{"formula": "triclinic ordered Ge0.5Sn1.5SiC", "sg": "P1", "xc": "r²SCAN", "formation energy per atom [eV/atom]": 0.43}
{"formula": "cubic ordered Sr0.5Ca0.5Y2O4", "sg": "F-43m", "xc": "DFT-LDA", "formation energy per atom [eV/atom]": -3.71}
{"formula": "trigonal MgLaIr2Ge2", "sg": "P-3m1", "xc": "r²SCAN", "formation energy per atom [eV/atom]": -0.70}
{"formula": "triclinic PdSe6I2", "sg": "P-1", "case": "atomically thin sheet, 1L", "xc": "PET-OMat-S+D3(BJ) (machine-learned potential)", "remark": "doubtful: it relaxed to a cell whose proportions differ from the given one's by over 8%", "formation energy per atom [eV/atom]": -0.07}
{"formula": "Ti4NbVSi4", "sg": "P4/m", "xc": "r²SCAN", "formation energy per atom [eV/atom]": -0.77}
{"formula": "monoclinic ordered Hf1.25Zr0.75N", "sg": "Cm", "xc": "r²SCAN", "formation energy per atom [eV/atom]": -1.36}
{"formula": "tetragonal Ni5GaSe2", "sg": "I4/mmm", "xc": "r2SCAN+rVV10", "formation energy per atom [eV/atom]": -0.36}
{"formula": "hexagonal Ba6Mg6In4GaGe", "sg": "P-62m", "xc": "PET-MAD-S 1.6 (machine-learned potential)", "formation energy per atom [eV/atom]": -0.38}
{"formula": "tetragonal Ca4In2Ga2P3N", "sg": "I4mm", "xc": "GGA-PBEsol", "formation energy per atom [eV/atom]": -0.68}
{"formula": "tetragonal AuAgIn", "sg": "I4mm", "xc": "DFT-LDA", "remark": "doubtful: it includes the strain energy of another functional's geometry", "formation energy per atom [eV/atom]": -0.06}
{"formula": "tetragonal In6Te2SeS12", "sg": "I4/m", "xc": "GGA-PBEsol", "formation energy per atom [eV/atom]": -0.38}
{"formula": "orthorhombic Sc6Cu5Zn", "sg": "Cmmm", "xc": "PET-MAD-S 1.6 (machine-learned potential)", "formation energy per atom [eV/atom]": -0.32}
{"formula": "Ca3Au4Ge2", "sg": "C2/m", "xc": "SOGGA", "remark": "doubtful: it includes the strain energy of another functional's geometry", "formation energy per atom [eV/atom]": -0.66}
{"formula": "rhombohedral ordered AlAs0.6Sb0.4", "sg": "R3m", "xc": "r2SCAN-L", "remark": "doubtful: it includes the strain energy of another functional's geometry", "formation energy per atom [eV/atom]": -0.43}
{"formula": "orthorhombic ordered Zr2CuAuAl0.5Ga1.5", "sg": "Cmm2", "xc": "rMS-RPBEl", "remark": "doubtful: it includes the strain energy of another functional's geometry", "formation energy per atom [eV/atom]": -0.53}
{"formula": "hexagonal Sr2Cu3Al6", "sg": "P-62m", "xc": "GGA-PBEsol", "formation energy per atom [eV/atom]": -0.22}
{"formula": "LaIrZn", "sg": "P-62m", "xc": "HSE", "remark": "doubtful: it includes the strain energy of another functional's geometry", "formation energy per atom [eV/atom]": -0.68}
{"formula": "hexagonal Sc4As3Te", "sg": "P6_3/mmc", "xc": "GGA-PBEsol", "formation energy per atom [eV/atom]": -1.42}
{"formula": "monoclinic Nb3WNi4Ge4", "sg": "Pm", "xc": "r²SCAN", "formation energy per atom [eV/atom]": -0.41}
{"formula": "MgHfN2", "sg": "R-3m", "xc": "GAM", "remark": "doubtful: it includes the strain energy of another functional's geometry", "formation energy per atom [eV/atom]": -0.80}
{"formula": "Ru3PtCu2Al2", "sg": "Fmmm", "xc": "WC", "remark": "doubtful: it includes the strain energy of another functional's geometry", "formation energy per atom [eV/atom]": -0.23}
{"formula": "rhombohedral SrCaPtAl", "sg": "R3m", "xc": "MACE-MPA-0 (machine-learned potential)", "formation energy per atom [eV/atom]": -0.68}
{"formula": "YNbSn", "sg": "P4/nmm", "xc": "r²SCAN", "formation energy per atom [eV/atom]": -0.54}
{"formula": "Zr2RuPd", "sg": "P4/mmm", "xc": "PET-OMat-S (machine-learned potential)", "formation energy per atom [eV/atom]": -0.61}